With HSE06 ΔSCF on r2SCAN geometries, we obtain for an In atom (with a share of the trapped electrons; neighbours O at 2.14, 2.21, 2.22 and 2.32 Å; nearest metal In at 2.85 Å; 2.85 Å from the defect) at interstitial H (charge -1; as a hydroxyl; nearest metals Zn at 2.5 Å, In at 2.6 Å, In at 2.9 Å, In at 2.9 Å and In at 3.0 Å) in amorphous indium-zinc oxide (5:1 In:Zn) (remark: not checked against measurements; a learned potential made the glass; it may ionize in a larger cell; metals trap two of the electrons, and in HSE06 such forms are almost never as stable as charge +1; without the cell's charged background, about 0.2 eV higher per unit of positive charge) an In 3d core-level shift (CLS) from the mean In binding energy in the pristine film of -0.32 eV.
With r2SCAN ΔSCF, we obtain for an In atom (with a share of the trapped electrons; neighbours O at 2.10, 2.10, 2.44 and 2.47 Å; nearest metal Ga at 2.66 Å; 1.86 Å from the defect) at an O vacancy (charge 0; the missing O was bonded to 1 In and 2 Ga; nearest metals Ga at 1.6 Å, In at 1.9 Å, Ga at 2.4 Å, Zn at 2.8 Å and In at 3.6 Å) in amorphous InGaZnO_x (In/Ga/Zn molar ratio 1/2/1) (remark: not checked against measurements; a learned potential made the glass) an In 3d core-level shift (CLS) from the mean In binding energy in the pristine film of -0.13 eV.
Calculations on an In atom (bonded to 5 O at 2.06 to 2.27 Å and 1 F at 2.37 Å; bonded to the added F; 2.6 Å into the amorphous InGaZnO4 from the interface) at an O vacancy with added F (charge +1; 1.9 Å into the amorphous InGaZnO4 from the interface) in a stack of amorphous SiO2 on an amorphous InGaZnO4 substrate (structural model 2) with r2SCAN ΔSCF on HSE06 geometries (remark: atoms' shifts narrowly missed their lab check; one small model of the interface) yield an In 3d core-level shift relative to the same atom in the defect-free structure of 0.29 eV.
Calculations on an In atom (neighbours O at 2.02, 2.11, 2.14 and 2.23 Å; nearest metal Ga at 2.95 Å; 2.4 Å from the defect) at an O vacancy (charge +2; the missing O was bonded to 2 In and 1 Ga; nearest metals Ga at 2.0 Å, In at 2.4 Å, In at 2.4 Å, Zn at 3.1 Å and Ga at 3.3 Å) in amorphous InGaZnO_x (In/Ga/Zn molar ratio 2/1/2) with HSE06 ΔSCF on r2SCAN geometries (remark: not checked against measurements; a learned potential made the glass; without the cell's charged background, about 0.2 eV higher per unit of positive charge) yield an In 3d core-level shift (CLS) from the mean In binding energy in the pristine film of 1.04 eV.
Calculations on an In atom (with a share of the trapped electrons; neighbours O at 2.10, 2.16, 2.16 and 2.58 Å; nearest metal In at 2.75 Å; 3.05 Å from the defect) at interstitial H (charge -1; as a hydroxyl; nearest metals In at 2.6 Å, In at 2.7 Å, In at 2.7 Å, In at 2.9 Å and In at 2.9 Å) in amorphous In2O3 with LAK ΔSCF on r2SCAN geometries (remark: not checked against measurements; a learned potential made the glass; metals trap two of the electrons, and in HSE06 such forms are almost never as stable as charge +1; includes a lasting rearrangement of the glass; without the cell's charged background, about 0.2 eV higher per unit of positive charge) yield an In 3d core-level shift (CLS) from the mean In binding energy in the pristine film of -0.37 eV.
With HSE06 ΔSCF on r2SCAN geometries, we obtain for an In atom (with a share of the trapped electrons; neighbours O at 2.10, 2.12, 2.21 and 2.25 Å; H at 2.35 Å; nearest metal In at 2.99 Å; 1.93 Å from the defect) at an O vacancy with one H 2.5 Å away (charge -1; as H on metal; the missing O was bonded to 4 In; the metals nearest to the vacant site are In at 1.9 Å, In at 2.0 Å, In at 2.0 Å, In at 2.4 Å and In at 3.7 Å) in amorphous InGaZnO_x (In/Ga/Zn molar ratio 4/1/1) (remark: not checked against measurements; a learned potential made the glass; the structure isn't a minimum in HSE06; it may ionize in a larger cell; metals trap two of the electrons, and in HSE06 such forms are almost never as stable as charge +1; includes a lasting rearrangement of the glass; without the cell's charged background, about 0.2 eV higher per unit of positive charge) an In 3d core-level shift (CLS) from the mean In binding energy in the pristine film of -0.11 eV.
Calculations on an aluminum-for-zinc substitution neighboring an indium-for-zinc substitution in sphalerite zinc(II) selenide (charge 0, atom: In with 4 Se at 2.67 to 3.35 Å, 1 Al at 2.76 Å and 2 Zn at 3.23 Å, part of the defect) with r2SCAN ΔSCF (remark: such values missed their lab check, which had only other elements) yield an In 3d XPS chemical shift vs. In on the Zn site (q = +1) of -1.55 eV, an initial-state component of the In 3d XPS chemical shift, referenced to indium substituting for zinc in the +1 charge state of -1.47 eV and a final-state contribution to the In 3d core-level shift relative to In on the Zn site in charge state +1 of -0.08 eV.
Calculations on an In atom (with a share of the trapped electrons; neighbours O at 2.10, 2.14, 2.21 and 2.57 Å; nearest metal Ga at 2.67 Å; 1.56 Å from the defect) at an O vacancy with one H 2.0 Å away (charge -1; as H on metal; the missing O was bonded to 1 In and 2 Ga; the metals nearest to the vacant site are Ga at 1.5 Å, In at 1.6 Å, Ga at 2.3 Å, Ga at 3.3 Å and Zn at 3.6 Å) in amorphous InGaZnO_x (In/Ga/Zn molar ratio 1/4/1) with LAK ΔSCF on r2SCAN geometries (remark: not checked against measurements; a learned potential made the glass; metals trap two of the electrons, and in HSE06 such forms are almost never as stable as charge +1; without the cell's charged background, about 0.2 eV higher per unit of positive charge) yield an In 3d core-level shift (CLS) from the mean In binding energy in the pristine film of -0.32 eV.